{"compound": "the reaction AlFI2* → AlI2* + F* on Al-terminated NiAl(100)", "method": "optB88-vdW//rev-vdW-DF2", "remark": "the same calculation in rev-vdW-DF2 missed its lab check", "barrier height from the adsorbed reactant to the transition state [eV]": 0.43, "saddle-point energy with respect to the gaseous reactant [eV]": -2.62}
{"compound": "MoH2Cp2* → MoH2(Cp)* + (Cp)* on Mo(110) precovered with 11.4 H per nm²", "system": "1.75 nm² cell", "method": "RPBE//rev-vdW-DF2", "remark": "an adsorbate's ring lies on the surface, and has nearly left its metal; an adsorbed state may be short-lived", "barrier height from the adsorbed reactant to the transition state [eV]": 0.17}
{"compound": "*IrH(PF₃)₄ → *Ir(PF₃)₄ + *H on CO*-precovered Ir(111), 5.6 CO* nm⁻²", "system": "1.61 nm² cell", "method": "r2SCAN+rVV10//rev-vdW-DF2", "remark": "the same calculation in rev-vdW-DF2 missed its lab check on clean surfaces' barriers; an adsorbed state may be short-lived; the barrier may be too high, as the path starts above the reactants' lowest state", "barrier height from the adsorbed reactant to the transition state [eV]": 0.80}
{"compound": "the reaction TaI5* → TaI4* + I* on Si-terminated TaSi2(10-12) precovered with 6.5 CH3 per nm²", "system": "1.53 nm² cell", "method": "RPBE//rev-vdW-DF2", "remark": "the surface itself rearranges; an adsorbed state may be short-lived; the reactant is unbound in this method, so this means little", "barrier height from the adsorbed reactant to the transition state [eV]": 0.31}
{"compound": "N₂H₄* → NH₂NH* + H* on Rh(211) at a MeCp precoverage of 1.7 nm⁻²", "system": "1.78 nm² cell", "method": "rev-vdW-DF2", "remark": "this method missed its lab check on clean surfaces' barriers; the layer has a lower arrangement that the search missed", "barrier height from the adsorbed reactant to the transition state [eV]": 0.67, "reverse barrier height, E_b,rev, from products at infinite separation on the surface [eV]": 1.11}
{"compound": "the reaction Ru(dmbd)(CO)3* → Ru(CH3C(CH)C(CH2)CH3)(CO)3* + H* on Ru(0001) precovered with 7.5 CO per nm²", "system": "1.59 nm² cell, dmbd: 2,3-dimethylbutadiene", "method": "RPBE//rev-vdW-DF2", "remark": "the barrier may be too high, as the path starts above the reactants' lowest state; only an estimate, as no saddle converged; the reactant is unbound in this method, so this means little", "barrier height from the adsorbed reactant to the transition state [eV]": 1.62}
{"compound": "reaction Co(iPr-amd)2* → Co(CH3CH(CH3)NC(CH2)NCH(CH3)CH3)(iPr-amd)* + H* on Si-terminated CoSi2(111) precovered with 4.0 CH3 per nm²", "system": "1.49 nm² cell, iPr-amd: N,N'-diisopropylacetamidinate", "method": "rev-vdW-DF2", "remark": "this method missed its lab check on clean surfaces' barriers", "barrier height from the adsorbed reactant to the transition state [eV]": 1.37, "saddle-point energy with respect to the gaseous reactant [eV]": 0.06}
{"compound": "the reaction Hf(CH3)2* → Hf(CH2)(CH3)* + H* on Si-terminated HfSi(210) (axes b < c < a)", "method": "rev-vdW-DF2", "remark": "this method missed its lab check", "barrier height from the adsorbed reactant to the transition state [eV]": 1.03}
{"compound": "the reaction H2* → 2 H* on Si-terminated C54-TiSi2(111) precovered with 10.3 Cl per nm²", "system": "1.36 nm² cell", "method": "rev-vdW-DF2", "remark": "this method missed its lab check on clean surfaces' barriers; the surface itself rearranges; the layer rearranges into a lower form than its reference; an adsorbed state may be short-lived; the layer has a lower arrangement that the search missed; the barrier may be far too high, as the path may not begin at the reactant's lowest pose; counts from the reactant's rearranged layer; the top may be too high, as its layer is in a higher form than the reactant's; may include a further rebuilding of the surface", "barrier height from the adsorbed reactant to the transition state [eV]": 0.46}
{"compound": "the reaction Al(N(CH3)2)3* → Al(N(CH3)2)2* + N(CH3)2* on Al-terminated θ-CuAl2(001) precovered with 2.2 acac per nm²", "system": "1.83 nm² cell, acac: acetylacetonate", "method": "RPBE//rev-vdW-DF2", "remark": "the surface itself rearranges; the layer rearranges into a higher form than its reference, and a lower one may exist; the layer has a lower arrangement that the search missed; the reactant is unbound in this method, so this means little", "barrier height from the adsorbed reactant to the transition state [eV]": 0.90}
{"compound": "decomposition of adsorbed CH₂CH to adsorbed CH₂ and adsorbed CH on Al/Ru-terminated RuAl(110)", "method": "r2SCAN+rVV10//rev-vdW-DF2", "remark": "the same calculation in rev-vdW-DF2 missed its lab check; the slab's lower magnetic state isn't used", "barrier height from the adsorbed reactant to the transition state [eV]": 0.96}
{"compound": "transfer of one fluorine atom from IrF₆* to the surface, leaving IrF₅*, on IrAl(110) (Al/Ir-terminated, 6.8 preadsorbed CH₃/nm²)", "system": "1.02 nm² cell", "method": "r2SCAN+rVV10//rev-vdW-DF2", "remark": "the same calculation in rev-vdW-DF2 missed its lab check on clean surfaces' barriers; an adsorbed state may be short-lived; the saddle has no imaginary mode on a rigid slab", "barrier height from the adsorbed reactant to the transition state [eV]": 0.06}
{"compound": "the reaction CH3C(CH2)O* → CH2C(CH2)O* + H* on Pt(111)", "method": "optB88-vdW//rev-vdW-DF2", "remark": "the same calculation in rev-vdW-DF2 missed its lab check", "barrier height from the adsorbed reactant to the transition state [eV]": 0.84}
{"compound": "Si₂H₆* → 2 SiH₃* at the Si-terminated tetragonal MoSi₂(112) surface covered beforehand by 4.8 Cl per square nanometre", "system": "1.24 nm² cell", "method": "rev-vdW-DF2", "remark": "this method missed its lab check on clean surfaces' barriers; the surface itself rearranges; the layer rearranges into a higher form than its reference, and a lower one may exist; DFT didn't follow the whole path; further bonds break past the saddle", "barrier height from the adsorbed reactant to the transition state [eV]": 0.88, "reverse barrier height, E_b,rev, from products at infinite separation on the surface [eV]": 1.24, "saddle-point energy with respect to the gaseous reactant [eV]": 0.55, "transition-state destabilisation relative to the clean surface, both energies referenced to the gas (positive = less stable) [eV]": 0.38}
{"compound": "CH₃* dissociating into CH₂* and H* on Al/Co-terminated CoAl (110) precovered with 7.7 CH₃ per square nanometre", "system": "0.91 nm² cell", "method": "r2SCAN+rVV10//rev-vdW-DF2", "remark": "the same calculation in rev-vdW-DF2 missed its lab check on clean surfaces' barriers; the energy of spin polarization is rev-vdW-DF2's; the program warned about an electronic state; the slab's lower magnetic state isn't used", "barrier height from the adsorbed reactant to the transition state [eV]": 0.36}
{"compound": "splitting of surface-bound SiHCl₂ into surface-bound SiCl₂ and one hydrogen adatom on the nickel/silicon-terminated (010) face of NiSi (b the shortest axis, c the longest)", "method": "optB88-vdW//rev-vdW-DF2", "remark": "the same calculation in rev-vdW-DF2 missed its lab check", "barrier height from the adsorbed reactant to the transition state [eV]": 0.48}